DFT results

the yttrium aluminum nitride YAl4N5 (Cmmm) was studied in r2SCAN, where its cell volume per atom equals 10 Å³/atom. Within r2SCAN, RuO2 (Pa-3) (no spin) is found to have a bulk modulus of 312 GPa. As measured, RuO2 (cubic Pa-3) has a bulk modulus of 399 GPa. Within r2SCAN, chalcopyrite AgInS2 (I-42d) is found to have a bulk modulus of 59 GPa. Experimentally, it has a bulk modulus of 54.1 GPa (chalcopyrite). The (110) surface of CaNbV2N5 (Cmcm) was studied in r2SCAN, where its surface energy per unit area equals 1.1 J/m^2. Zr4VMn6Si (P-3m1) was studied in r2SCAN, where its density ρ equals 6.43 g/cc, its energy relative to competing phases equals 62 meV per atom, its atomization energy per atom equals 4.57 eV atom⁻¹ and its density of states at the Fermi level equals 0.63 per eV per atom. Within r2SCAN, AgLiN2S2Zr2 (Pm) is found to have a density ρ of 4.89 g/cc and an atomization energy per atom of 5.41 eV atom⁻¹. Within r2SCAN, the gadolinium indium oxide GdIn3O6 (P2/c) (remark: the magnetic order is undecided) is found to have a magnetic moment per atom of 0.0 Bohr magnetons per atom. Cr5Sn intermetallic (P-3m1) was studied in PBEsol, where its cell volume per atom equals 13 Å³/atom. Within r²SCAN+rVV10, the yttrium tantalum fluoride YTaF8 (P21/c) is found to have a formation energy per atom of -3.9 eV atom⁻¹. the manganese cobalt silicide Mn2Co4Si (R-3m) was studied in r2SCAN, where its shear modulus equals 71 GPa and its elastic modulus (E) equals 185 GPa. Within r2SCAN, the calcium indium oxide Ca3In3O4 (P-3m1) (spin-restricted) is found to have a cell volume per atom of 17 Å³/atom. the gallium molybdenum nitride GaMo3N5 (P31m) was studied in r2SCAN (remark: the magnetic order is undecided), where its magnetic moment per atom equals 0.0 Bohr magnetons per atom. the yttrium hafnium silicide Y2HfSi (P42/n) was studied in r2SCAN (remark: the magnetic order is undecided), where its largest local moment equals 0.27 Bohr magnetons, its magnetisation μ0M equals 0.15 T, its absolute value of the spin polarization at EF equals 9 % and its min(E_non-FM) − EFM equals -1 meV per magnetic atom. the cobalt hafnium oxide Co2HfO6 (P-31m) was studied in r2SCAN, where its largest local moment equals 0.58 Bohr magnetons, its magnetisation μ0M equals 0.26 T, its absolute value of the spin polarization at EF equals 100 % and its min(E_non-FM) − EFM equals 25 meV per magnetic atom. the tungsten gold phosphide W2Au3P5 (Pmn21) was studied in r²SCAN+rVV10, where its density ρ equals 10.35 g/cc, its energy relative to competing phases equals 22 meV per atom, its atomization energy per atom equals 4.85 eV atom⁻¹ and its density of states at the Fermi level equals 0.31 per eV per atom. Within r2SCAN, NO2YZr (Ibca) is found to have a bulk modulus of 176 GPa. Within r²SCAN+U, Sr3MnO5 (P4/mmm) is found to have a formation energy per atom of -2.8 eV atom⁻¹. The (01-18) facet of CuPt-ordered AsGa2Sb (R3m) was studied in r²SCAN+rVV10, where its surface energy per unit area equals 0.7 J/m^2. Within r²SCAN+rVV10, the mercury tin selenide Hg2SnSe2 (R-3m) is found to have a cell volume per atom of 25 Å³/atom. the zinc molybdenum nitride Zn4MoN4 (P-43m) was studied in r2SCAN, where its largest local moment equals 0.94 Bohr magnetons, its magnetisation μ0M equals 0.00 T, its absolute value of the spin polarization at EF equals 0.00 % and its min(E_non-FM) − EFM equals -14 meV per magnetic atom. Within r2SCAN, MnPdGa intermetallic (I4mm) is found to have a formation energy per atom of -0.4 eV atom⁻¹. Within r2SCAN, the (151) facet of IrLi5MgNi2O10Sc (C2) (remark: may be polar) is found to have a surface energy per unit area of 1.0 J/m^2. Within r²SCANh, NdCu2O4 (C2/c) (remark: 4f moments left out) is found to have a largest local moment of 0.67 Bohr magnetons, a magnetisation μ0M of 0.00 T and a min(E_non-FM) − EFM of -2 meV per magnetic atom. Within r²SCAN+rVV10, Ag2Cu2O2(SeO3) (P-1) is found to have a largest local moment of 0.57 Bohr magnetons, a magnetisation μ0M of 0.00 T and a min(E_non-FM) − EFM of -73 meV per magnetic atom.